Calculated properties

| Crystal | Case | Method | Result |
|---|---|---|---|
| second transition state for cleavage of the Ge–Si bond in the SiGe cluster model Ge(SiH3)(OH)2-SiH3 by OH⁻ in water | 4 further explicit waters, etchant at 1 mol/L, associative path; at this point: Ge-Si breaks | ωB97M-V/SMD//B3LYP-D4 | Ge-Si Wiberg bond order (bond to the leaving group) 0.20; intrinsic atomic orbital charge on the central Ge 1.24 e; intrinsic atomic orbital charge on the leaving Si -0.26 e |
| TS1 for Ge–Si cleavage by HF in the SiGe cluster model Ge(OH)F2-SiH3 in aqueous solution | 3 further explicit waters, etchant at 1 mol/L, associative path; at this point: Ge-F forms and H transfer | ωB97M-V/SMD//B3LYP-D4 | Ge-Si Wiberg bond order (bond to the leaving group) 0.90; intrinsic atomic orbital charge on the central Ge 1.41 e; intrinsic atomic orbital charge on the leaving Si 0.48 e; Ge-F Wiberg bond order (forming bond) 0.14 |
| second transition state in the aqueous oxidation of the Ge-Si bond of GeH2(OH)-SiH3 (a cluster model of SiGe) by ClO⁻ | 3 further explicit waters, etchant at 1 mol/L, multistep oxidation; at this point: Si-O forms, Ge-Si breaks and O-Cl breaks | ωB97M-V/SMD//B3LYP-D4 | Ge-Si Wiberg bond order (bond to the leaving group) 0.94; intrinsic atomic orbital charge on the central Ge 0.61 e; intrinsic atomic orbital charge on the leaving Si 0.47 e |
| transition state in the aqueous cleavage of the Ge-Si bond of Ge(SiH3)2(OH)-SiH3 (a cluster model of SiGe) by HF with H3O⁺ | 3 further explicit waters, etchant at 1 mol/L, its parts already together, direct path with no adduct; at this point: Ge-F forms, Ge-Si breaks and 2 H transfers | ωB97M-V/SMD//B3LYP-D4 | Ge-Si Wiberg bond order (bond to the leaving group) 0.14; intrinsic atomic orbital charge on the central Ge 0.81 e; intrinsic atomic orbital charge on the leaving Si -0.09 e; Ge-F Wiberg bond order (forming bond) 0.55 |